DFT results

Task: estimate the r²SCAN result for cubic PbPd₂Ho (space group Fm-3m) (remark: 4f moments left out).
Answer: total magnetic moment per atom 0.00 μB/atom

Task: estimate the PBEsol, quasi-harmonic to first order result for hexagonal Ga₃Ta₂Hf₃H (space group P6₃/mcm).
Answer: average linear thermal expansion coefficient at room temperature (PBEsol) 9.2 10⁻⁶/K, mean linear CTE (300–1000 K, PBEsol) 10.0 10⁻⁶/K, Grüneisen γ (PBEsol, 300 K) 1.81 and isochoric thermal pressure coefficient at room temperature calculated with the PBEsol functional 4.33 MPa/K